DFT results

[HSE06 on r2SCAN+rVV10 geometries] vacancy-compensated Ga-doped Hf0.75Zr0.25O2 in the antipolar Pbca structure, 12.5% Ga on cation sites, 3.12% V_O on O sites, 0 GPa, Hf21Zr7Ga4O62 quasirandom supercell, single configuration (remark: not checked against measurements): highest filled level relative to the polar Pca21 phase's (aligned at the anions) = 0.02 eV, lowest empty level relative to the polar Pca21 phase's (aligned at the anions) = -0.05 eV
[DD-PBE0 on r2SCAN+rVV10 geometries] perovskite SrZrO3 supercell of 8 formula units with 2 Sr replaced by Bi and another 1 Sr removed, lowest in energy of the configurations tested, no applied stress, space group Pm (remark: not checked against measurements): theoretical band gap = 5.16 eV